First-principles data

TiNb2Mo3Co7 [R3m] was studied in GGA-PBE (remark: doubtful), where its formation energy equals -0.1 eV per atom.
cubic La2 O6 Zn1 Zr1 [Fm-3m] was studied in GGA-PBEsol, where its formation energy equals -2.9 eV per atom.
Sc5In2N7 [C2/m] was studied in GGA-PBE (remark: doubtful: it includes the strain energy of another functional's geometry), where its formation energy equals -1.2 eV per atom.
monoclinic Al1 Ga1 In1 N3 [Cm] was studied in PET-MAD-S 1.6 (machine-learned potential), where its formation energy equals -0.8 eV per atom.
InSi2N [P63/mmc] was studied in GGA-PBE, where its formation energy equals 0.5 eV per atom.
Within GGA-PBEsol, monoclinic Cr2 Mo1 N4 Ti1 [P2/m] is found to have a formation energy of -0.8 eV per atom.
ScAuSi [P-6m2] was studied in PET-OMat-S (machine-learned potential), where its formation energy equals -0.8 eV per atom.
orthorhombic Co2 Pd1 [Cmcm] (moments aligned ferromagnetically) was studied in GGA-PBEsol, where its formation energy equals 0.1 eV per atom.